DFT results

Al₀.₂₅Ga₀.₇₅N/Si₃N₄ heterostructure formed on the polar surfaces of Al₀.₂₅Ga₀.₇₅N, N atom (bonded to 2 Si at 1.64 to 1.66 Å with an angle of 152°; 0.0 Å from the defect's centre; 3.5 Å into the amorphous Si3N4 from the interface at the N face (000-1) of Al0.25Ga0.75N) at an N dangling bond (backed by two Si) (charge -1; 3.5 Å into the amorphous Si3N4 from the interface at the N face (000-1) of Al0.25Ga0.75N) in a stack / r²SCAN ΔSCF on HSE06 geometries (remark: atoms' shifts narrowly missed their lab check; one small model of the interface; includes this model's interface dipole) / shift in the nitrogen 1s core-electron binding energy from its mean inside the pristine Al₀.₂₅Ga₀.₇₅N: -2.16 eV
clean m-HfO₂(001), N atom (in C4H13N2Si; bonded to 2 C and Si, and to Hf of the surface) of reacted SiH(NMe2)3 (split into C4H13N2Si (on Hf and O) and C2H6N (on Hf)), coverage 0.95 per nm² / PBEsol ΔSCF on r²SCAN+rVV10 geometries (remark: not checked against measurements; the surface is metastable, as it has a lower form; other products may be lower) / N 1s binding energy shift with respect to N bound to 2 C and one Si in gaseous tris(dimethylamino)silane: 0.69 eV
α-cristobalite SiO₂(101) surface with 4.9 single silanol groups per nm², N atom (in C8H19HfN2; bonded to 2 C and Hf; accepting an H bond from O) of the adsorbed product of the step O-Hf(NEt2)3* → O-Hf(NEt2)(NEtCHMe)* + HNEt2 (earlier: Hf(NEt2)4 binds at O-H and loses NEt2 as HNEt2), coverage 0.61 per nm² / HSE06 ΔSCF on r²SCAN+rVV10 geometries (remark: not checked against measurements; the product may have lower forms) / ΔBE N 1s vs. TDEAH(g), N bonded to 2 C and Hf: 0.40 eV
Si₃N₄(0001) (β phase, NH₂: 6.0 nm⁻², NH: 6.0 nm⁻²), N atom (in C4H13N2Si; bonded to 2 C and Si) of the adsorbed product of the step N-SiH2(NEt2)* + NH2 → N-SiH(NH2)(NEt2)* + H (earlier: SiH2(NEt2)2 binds at N-H and loses NEt2 as HNEt2), coverage 0.67 per nm² / r²SCAN ΔSCF on r²SCAN+rVV10 geometries (remark: not checked against measurements; the product may have lower forms) / core-level N 1s binding-energy shift relative to N bonded to 2 C and Si in gaseous SiH2(NEt2)2: -1.04 eV / initial-state part of the N 1s shift (relative to N bonded to 2 C and Si in gaseous SiH2(NEt2)2): -0.27 eV / final-state (screening) part of the N 1s shift (relative to N bonded to 2 C and Si in gaseous SiH2(NEt2)2): -0.77 eV
zinc-blende gallium phosphide [#216], S substituting for P next to N substituting for P, charge +1, atom: N with 4 Ga at 2.02 to 2.08 Å, part of the defect / PBEsol ΔSCF on r²SCAN geometries (remark: such values missed their lab check; one k-point can split like atoms by about 0.3 eV) / N 1s core-level binding energy shift relative to substitutional N on the P site in charge state 0: 0.33 eV
Mo(110) slab with a p(2×1) array of O adatoms in threefold-coordinated hollows (½ monolayer), N atom (in C8H21N2Si; bonded to H, C and Si) of reacted SiH2(NHtBu)2 (split into C8H21N2Si (on O) and H (on Mo)), coverage 0.55 per nm² / RPBE ΔSCF on r²SCAN+rVV10 geometries (remark: not checked against measurements; other products may be lower) / core-level N 1s binding-energy shift (relative to N bonded to H, C and Si in gaseous SiH2(NHtBu)2, after adding the adsorbate-free surface's work function): -0.03 eV
bare a-InGaZnO₄ surface, N atom (in C2H6N; bonded to 2 C, and to Ga and In of the surface) of the adsorbed product of the step Hf(NMe2)3* → Hf(NMe2)2* + NMe2* (earlier: Hf(NMe2)4 dissociates at its bond to NMe2), coverage 0.86 per nm² / r²SCAN ΔSCF on r²SCAN+rVV10 geometries (remark: not checked against measurements; one small patch, and a learned potential made the glass; the product may have lower forms) / N 1s CLS vs. the N site with one Hf and 2 C as bonded neighbours in gas-phase TDMAHf: 1.98 eV / N 1s binding-energy shift excluding final-state relaxation (reference: N bonded to 2 C and Hf in the gas-phase Hf(NMe2)4 precursor): 3.19 eV / core-hole screening contribution to the N 1s core-level shift with respect to N bound to 2 C and Hf in gas-phase TDMAH: -1.21 eV
Si₃N₄-on-silicon system with (001) substrate orientation, N atom (bonded to 3 Si at 1.67 to 1.73 Å; 4.3 Å from the defect's centre; 3.7 Å into the amorphous Si3N4 from the other interface) at interstitial H (charge -1; 4.6 Å into the amorphous Si3N4 from the interface) in a stack / HSE06 ΔSCF (remark: atoms' shifts narrowly missed their lab check; one small model of the interface) / E_B − ⟨E_B⟩ for N 1s (average taken inside the amorphous Si₃N₄ without the defect): -0.72 eV